DFT results

With DFT-HSE06, we obtain for a sheet of Pt4SeS7 (remark: doubtful) an E_vac − E_CBM of 4.5 eV. Measurements on Al2O3 (phase not stated) find an electron affinity of 1.35 eV. With DFT-PBEsol, we obtain for Al2O3(11-20) surface [#148] (4.8 Å slab) an E_vac − E_CBM of 3.5 eV. With revPBE, we obtain for a (0001) film of Sb (~7 Å thick, outermost Sb replaced by Bi) an E_vac − E_CBM of 3.2 eV. Calculations on a sheet of Sn2S3Se with r2SCAN+D3(BJ) yield an E_vac − E_CBM of 5.2 eV.